the reaction Ru(chd)(CO)3* → Ru(cyclo[CH2CHCHCHCHCH])(CO)3* + H* on Ru(0001) precovered with 5.0 O per nm², 1.59 nm² cell, chd: 1,3-cyclohexadiene; harmonic transition-state theory on r2SCAN+rVV10//rev-vdW-DF2 (remark: the same calculation in rev-vdW-DF2 missed its lab check on clean surfaces' barriers; the barrier may be too high, as the path starts above the reactants' lowest state; may be too fast, as any rise to the separated fragments isn't counted); 200 °C forward rate constant, log10(k/s⁻¹): 1.8; 300 °C forward rate constant, log10(k/s⁻¹): 4.0; 400 °C forward rate constant, log10(k/s⁻¹): 5.5; log10 of the reactive sticking coefficient at 300 °C, neglecting site blocking by the layer: 0.0